First-principles data

Formula  Space group  Case  observed  Method  Remark  Result
potassium bismuth sulfide  P$\bar{3}$m1  neutral bismuth-on-sulfur antisite, 36 atoms per supercell  -  WC  doubtful  total spin magnetic moment of the cell 1 μB
iron cobalt silicide (Fe$_{14}$CoSi)  Cmmm  -  -  vdW-DF2  -  D(E) averaged from about 0.4 eV below to about 0.4 eV above E$_F$ 1.008 states/eV per atom; spin polarisation near the Fermi level 5.60 %; largest atomic spin magnetic moment 2.275 μB
plutonium oxybromide(100) surface  P4/nmm  6.1 Å thick film  -  optPBE-vdW  doubtful  vacuum work function 3.58 eV
intermetallic TiV(001) surface  P4/nmm  12.9 Å thick film  -  DFT-PBEsol  -  D(E) averaged from about 0.2 eV below to about 0.2 eV above E$_F$ 1.574 states/eV per atom
Sc2FeAl4Ge2  I4/mmm  (101) surface, 7.8 Å film  -  DFT-r2SCAN  -  calculated energy band gap 0.00 eV
YAlO3  Pmc21  -  YAlO3 (perovskite, Pnma): formation enthalpy -1813.4 kJ/mol (298 K)  N12  doubtful: it includes the strain energy of another functional's geometry  ΔH$_f$ -3.26 eV per atom
intermetallic Co$_2$Pt$_2$Ni$_3$  R3m  -  -  DFT-r2SCAN  -  a-axis lattice constant 2.614 Å; unit-cell parameter c 43.69 Å
CuK4RbSb2  R-3m, #166  neutral rubidium monovacancy, supercell size: 32 atoms  -  DFT-r2SCAN  -  mean radial displacement of the defect's first coordination shell (positive outward) -0.097 Å; maximum host-atom displacement 0.244 Å
HgCdC$_4$N$_4$S$_4$  I$\bar{4}$  phosphorus at the sulfur position, x_P = 8.33%  -  vdW-DF2  -  total spin magnetic moment of the cell 1 μB; largest atomic spin magnetic moment 0.348 μB
Rh3NiGa2  P-3m1  (11-20) surface, 6.3 Å film  -  DFT-HSE06  doubtful  D(E) averaged from about 0.2 eV below to about 0.2 eV above E$_F$ 0.221 states/eV per atom
NaLi2AgI4  I-42m  (100) surface, 13.2 Å film  -  DFT-PBEsol  -  mean nearest-neighbour (NN) spacing 2.752 Å; separation of the film's two opposite outermost atomic planes 13.10 Å; separation of the closest pair of atoms 2.597 Å
chromium aluminum carbide  R$\bar{3}$m  silicon at the aluminum position, 1 in every 7 substituted  -  DFT-PBEsol  -  D(E) averaged from about 0.4 eV below to about 0.4 eV above E$_F$ 0.891 states/eV per atom; total spin magnetic moment of the cell 7.885 μB; largest atomic spin magnetic moment 0.593 μB
tin bismuth tantalum oxide (Sn$_2$BiTaO$_6$)  R3  gallium at the tin position (site 2 of 2), 1 in every 8 substituted  -  DFT-PBEsol  doubtful: it includes the strain energy of another functional's geometry  substitution energy 0.69 eV
cesium rubidium fluoride (Cs$_3$RbF$_8$)  Immm  -  -  DFT-r2SCAN  -  ΔH$_f$ -1.86 eV per atom
Bi$_4$SeTe$_5$  C2/m  -  -  DFT-HSE06  doubtful: it includes the strain energy of another functional's geometry  ΔH$_f$ -0.18 eV per atom
Pb$_2$AcNaSe$_3$S  Imm2  -  -  SevenNet-l3i5 (machine-learned potential)  -  atomic volume 29.3 A^3/atom
tantalum niobium selenide (Ta$_3$NbSe$_8$)  P$\bar{3}$m1  -  -  DFT-r2SCAN  -  D(E) averaged from about 0.4 eV below to about 0.4 eV above E$_F$ 0.495 states/eV per atom
ScYCSe  P$\bar{3}$m1  arsenic at the carbon position (next to 6 Sc), 1 in every 8 substituted  -  DFT-PBEsol  -  D(E) averaged from about 0.4 eV below to about 0.4 eV above E$_F$ 0.178 states/eV per atom
intermetallic PtNi$_3$(100) surface  I4/mmm  3.6 Å thick film  -  optB88-vdW  -  D(E) averaged from about 0.2 eV below to about 0.2 eV above E$_F$ 1.719 states/eV per atom; spin polarisation near the Fermi level -68.11 %; largest atomic spin magnetic moment 0.778 μB
intermetallic Cr$_{12}$PdRh$_3$  Fm$\bar{3}$  -  -  MS1  -  D(E) averaged from about 0.4 eV below to about 0.4 eV above E$_F$ 1.304 states/eV per atom; energy of mixing ΔE$_{mix}$ (reference states: Cr$_3$Rh and Cr$_3$Pd, both in space group Pm$\bar{3}$n) 0.532 meV per atom
vanadium nickel telluride (VNi$_2$Te$_3$)  P2$_1$/m  neutral vanadium self-interstitial, 24-atom supercell, referenced to the pure elements  -  r²SCAN+D3(BJ)  doubtful: it includes the strain energy of another functional's geometry  ΔE$_f$ -0.62 eV
potassium sodium indium iodide (K$_2$NaInI$_4$)  P2/m  bromine at the iodine position (next to 1 In, 3 K and 2 Na), x_Br = 12.5%  -  DFT-HSE06  -  calculated width of the largest electronic gap close to E$_F$ 3.486 eV; calculated E$_{LUMO}$ − E$_{HOMO}$ 3.486 eV
calcium palladium manganese germanide (CaPdMnGe$_2$)  I$\bar{4}$m2  (100) slab, 4.1 Å thick film  -  MS0  doubtful: it includes the strain energy of another functional's geometry  γ$_{surf}$ 1.13 J/m²
intermetallic LaPtGa$_3$(100) surface  I4mm  8.7 Å thick film  -  DFT-r2SCAN  -  mean nearest-neighbour (NN) spacing 2.649 Å; separation of the film's two opposite outermost atomic planes 6.878 Å; separation of the closest pair of atoms 2.482 Å